compound & case & theory & remark & initial-state chemical shift of the O 1s binding energy from its mean in the defect-free film [eV] & ΔE$_B$(O 1s, initial state) with respect to the same site in the defect-free cell [eV] \\
\hline
amorphous GaZnO_x (Ga/Zn = 5/1) & O atom (bonded to 3 Ga; to 2 Ga without the defect; 2.45 Å from the defect) at an O vacancy holding one H (charge +1; as H on metal; the missing O was bonded to 3 Ga; nearest metals Ga at 1.8 Å, Ga at 2.2 Å, Ga at 2.4 Å, Ga at 3.3 Å and Ga at 3.5 Å) & r²SCAN & not checked against measurements; a learned potential made the glass; without the cell's charged background, about 0.2 eV higher per unit of positive charge; with the core hole its sign may differ & -0.01 & 0.28 \\
amorphous GaZnO_x (Ga/Zn = 1/2) & O atom (bonded to 4 Zn; 2.99 Å from the defect) at interstitial H (charge +1; as a hydroxyl; nearest metals Ga at 2.4 Å, Zn at 2.4 Å, Zn at 2.4 Å, Zn at 2.7 Å and Zn at 2.9 Å) & r²SCAN & not checked against measurements; a learned potential made the glass; includes a lasting rearrangement of the glass; without the cell's charged background, about 0.2 eV higher per unit of positive charge; with the core hole its sign may differ & -0.31 & -0.24 \\
amorphous InGaO_x (In/Ga = 3/1) & O atom (bonded to 4 In; 3.73 Å from the defect) at interstitial H (charge -1; as H on metal; nearest metals In at 1.8 Å, In at 2.0 Å, Ga at 2.8 Å, In at 3.0 Å and Ga at 3.7 Å) & r²SCAN & not checked against measurements; a learned potential made the glass; usually not the lowest form at this charge; without the cell's charged background, about 0.2 eV higher per unit of positive charge; with the core hole its sign may differ & -0.28 & -0.14 \\
low-density a-InGaZnO$_4$ (ρ = 5.53 g/cm³) & O atom (bonded to 1 In, 1 Ga and 2 Zn; 2.68 Å from the defect) at interstitial H (charge -1; as a hydroxyl; nearest metals In at 2.5 Å, Ga at 2.6 Å, In at 2.8 Å, In at 2.8 Å and Zn at 2.9 Å) & r²SCAN & not checked against measurements; a learned potential made the glass; it may ionize in a larger cell; metals trap two of the electrons, and in HSE06 such forms are almost never as stable as charge +1; without the cell's charged background, about 0.2 eV higher per unit of positive charge; with the core hole its sign may differ & -0.18 & -0.27 \\
amorphous In-Ga-Zn oxide (In:Ga:Zn = 10:1:1) & O atom (bonded to 4 In; 3.93 Å from the defect) at interstitial H (charge +1; as a hydroxyl; nearest metals In at 2.5 Å, In at 2.7 Å, Ga at 2.7 Å, In at 2.8 Å and In at 2.9 Å) & r²SCAN & not checked against measurements; a learned potential made the glass; includes a lasting rearrangement of the glass; without the cell's charged background, about 0.2 eV higher per unit of positive charge; with the core hole its sign may differ & -0.16 & 0.10 \\
amorphous InGaO_x (In/Ga = 1/1) & O atom (bonded to 1 In and 3 Ga; 2.56 Å from the defect) at interstitial H (charge -1; as H on metal; nearest metals Ga at 1.6 Å, Ga at 2.0 Å, Ga at 2.8 Å, In at 3.2 Å and In at 3.2 Å) & r²SCAN & not checked against measurements; a learned potential made the glass; usually not the lowest form at this charge; without the cell's charged background, about 0.2 eV higher per unit of positive charge; with the core hole its sign may differ & 0.07 & -0.03 \\
amorphous Ga-Zn oxide (Ga:Zn = 2:1) & O atom (bonded to 3 Ga and 1 Zn; 3.72 Å from the defect) at interstitial H (charge -1; as a hydroxyl; nearest metals Zn at 2.6 Å, Zn at 2.6 Å, Zn at 2.6 Å, Zn at 2.7 Å and Zn at 2.7 Å) & r²SCAN & not checked against measurements; a learned potential made the glass; metals trap two of the electrons, and in HSE06 such forms are almost never as stable as charge +1; includes a lasting rearrangement of the glass; without the cell's charged background, about 0.2 eV higher per unit of positive charge; with the core hole its sign may differ & 0.01 & 0.50 \\
amorphous In-Ga-Zn-O (In:Ga:Zn = 3:1:1) & O atom (bonded to 3 In and 1 Zn; 3.03 Å from the defect) at an O vacancy holding one H (charge +1; as H on metal; the missing O was bonded to 2 In and 2 Zn; nearest metals Zn at 2.0 Å, In at 2.1 Å, In at 2.4 Å, Zn at 2.6 Å and Zn at 3.1 Å) & r²SCAN & not checked against measurements; a learned potential made the glass; without the cell's charged background, about 0.2 eV higher per unit of positive charge; with the core hole its sign may differ & -0.13 & 0.13 \\
amorphous In-Ga-Zn oxide (In:Ga:Zn = 1:3:2) & O atom (bonded to 1 In, 1 Ga and 1 Zn; 2.96 Å from the defect) at an O vacancy (charge +2; the missing O was bonded to 2 In, 1 Ga and 1 Zn; nearest metals Ga at 2.1 Å, In at 2.3 Å, Zn at 2.5 Å, In at 2.7 Å and Ga at 3.6 Å) & r²SCAN & not checked against measurements; a learned potential made the glass; includes a lasting rearrangement of the glass; without the cell's charged background, about 0.2 eV higher per unit of positive charge; with the core hole its sign may differ & -0.31 & -0.25 \\
a-Ga$_2$O$_3$ & O atom (bonded to 3 Ga; 2.95 Å from the defect) at an O vacancy holding two H (charge 0; as two H on metals; the missing O was bonded to 3 Ga; nearest metals Ga at 1.7 Å, Ga at 1.9 Å, Ga at 2.1 Å, Ga at 2.9 Å and Ga at 3.2 Å) & r²SCAN & not checked against measurements; a learned potential made the glass; with the core hole its sign may differ & 0.36 & 0.24 \\
amorphous In-Ga-Zn oxide (In:Ga:Zn = 3:1:2) & O atom (bonded to 3 In and 1 Zn; 3.53 Å from the defect) at an O vacancy (charge 0; the missing O was bonded to 3 In; nearest metals In at 1.8 Å, In at 1.8 Å, In at 2.1 Å, Ga at 3.6 Å and Zn at 3.7 Å) & r²SCAN & not checked against measurements; a learned potential made the glass; with the core hole its sign may differ & -0.16 & -0.09 \\
a-In$_2$O$_3$ & O atom (bonded to 4 In; 2.60 Å from the defect) at an O vacancy holding one H (charge -1; as H on metal; the missing O was bonded to 3 In; nearest metals In at 1.8 Å, In at 1.9 Å, In at 2.2 Å, In at 3.5 Å and In at 3.5 Å) & r²SCAN & not checked against measurements; a learned potential made the glass; it may ionize in a larger cell; metals trap two of the electrons, and in HSE06 such forms are almost never as stable as charge +1; without the cell's charged background, about 0.2 eV higher per unit of positive charge; with the core hole its sign may differ & 0.00 & -0.05 \\
amorphous InGaO_x (In/Ga = 1/5) & O atom (bonded to 1 In and 2 Ga; 3.04 Å from the defect) at an O vacancy (charge +2; the missing O was bonded to 3 Ga; nearest metals Ga at 2.1 Å, Ga at 2.6 Å, Ga at 2.7 Å, Ga at 3.1 Å and Ga at 3.4 Å) & r²SCAN & not checked against measurements; a learned potential made the glass; includes a lasting rearrangement of the glass; without the cell's charged background, about 0.2 eV higher per unit of positive charge; with the core hole its sign may differ & -0.39 & -0.14 \\
amorphous In-Ga-Zn oxide (In:Ga:Zn = 4:2:3) & O atom (bonded to 3 In and 1 Ga; 3.94 Å from the defect) at an O vacancy holding two H (charge 0; as two H on metals; the missing O was bonded to 4 In; nearest metals In at 2.1 Å, In at 2.2 Å, In at 2.6 Å, In at 2.6 Å and In at 3.3 Å) & r²SCAN & not checked against measurements; a learned potential made the glass; with the core hole its sign may differ & 0.44 & 0.22 \\
amorphous In-Ga-Zn-O (In:Ga:Zn = 2:1:2) & O atom (bonded to 3 In and 1 Zn; 2.59 Å from the defect) at an O vacancy holding two H (charge 0; as two H on metals; the missing O was bonded to 3 In and 1 Ga; nearest metals Ga at 1.9 Å, In at 2.3 Å, In at 2.6 Å, In at 2.6 Å and Ga at 3.3 Å) & r²SCAN & not checked against measurements; a learned potential made the glass; with the core hole its sign may differ & 0.86 & 0.35 \\
amorphous In-Ga-Zn oxide (In:Ga:Zn = 2:1:1) & O atom (bonded to 4 In; 2.92 Å from the defect) at an O vacancy (charge +2; the missing O was bonded to 1 In, 1 Ga and 2 Zn; nearest metals Zn at 1.9 Å, In at 2.4 Å, Zn at 2.8 Å, Ga at 2.8 Å and Ga at 3.6 Å) & r²SCAN & not checked against measurements; a learned potential made the glass; includes a lasting rearrangement of the glass; without the cell's charged background, about 0.2 eV higher per unit of positive charge; with the core hole its sign may differ & 0.26 & 0.31 \\
amorphous InZnO_x (In/Zn = 1/3) & O atom (bonded to 4 Zn; 3.95 Å from the defect) at interstitial H (charge +1; as a hydroxyl; nearest metals Zn at 2.4 Å, Zn at 2.5 Å, Zn at 2.6 Å, In at 2.7 Å and Zn at 2.8 Å) & r²SCAN & not checked against measurements; a learned potential made the glass; includes a lasting rearrangement of the glass; without the cell's charged background, about 0.2 eV higher per unit of positive charge; with the core hole its sign may differ & 0.08 & 0.11 \\
amorphous In-Ga-Zn oxide (In:Ga:Zn = 1:1:2) & O atom (bonded to 2 Ga and 1 Zn; to 1 In and 2 Ga without the defect; 2.55 Å from the defect) at interstitial H (charge +1; as a hydroxyl; nearest metals In at 2.5 Å, In at 2.6 Å, Zn at 2.7 Å, In at 2.8 Å and Zn at 2.8 Å) & r²SCAN & not checked against measurements; a learned potential made the glass; without the cell's charged background, about 0.2 eV higher per unit of positive charge; with the core hole its sign may differ & 0.28 & -0.07 \\
amorphous In-Ga-Zn-O (In:Ga:Zn = 4:1:1) & O atom (bonded to 2 In, 1 Ga and 1 Zn; 3.73 Å from the defect) at an O vacancy (charge 0; the missing O was bonded to 4 In; nearest metals In at 1.7 Å, In at 1.9 Å, In at 2.4 Å, In at 2.7 Å and In at 3.5 Å) & r²SCAN & not checked against measurements; a learned potential made the glass; with the core hole its sign may differ & 0.20 & 0.07 \\
amorphous In-Ga-Zn-O (In:Ga:Zn = 2:3:1) & O atom (bonded to 1 In and 2 Ga; 3.31 Å from the defect) at interstitial H (charge -1; as a hydroxyl; nearest metals Ga at 2.5 Å, Ga at 2.7 Å, In at 2.8 Å, In at 3.0 Å and Ga at 3.2 Å) & r²SCAN & not checked against measurements; a learned potential made the glass; it may ionize in a larger cell; metals trap two of the electrons, and in HSE06 such forms are almost never as stable as charge +1; without the cell's charged background, about 0.2 eV higher per unit of positive charge; with the core hole its sign may differ & 0.16 & -0.09 \\